Simulation summary

compound	space group	functional	remark	energy of formation [eV per atom]
RbLuTi2O6	Amm2	DFT (r2SCAN)	-	-3.20
Hf2TiIrSi4 (hafnium titanium iridium silicide)	Pm, No. 6	DFT (PBEsol)	-	-0.66
ordered GeS0.25Se0.25Te0.5	C2/m, No. 12	MACE-MPA-0 (machine-learned potential)	-	-0.14
PbSSeZn	P3m1, No. 156	r2SCAN+rVV10	doubtful: it includes the strain energy of another functional's geometry	-0.63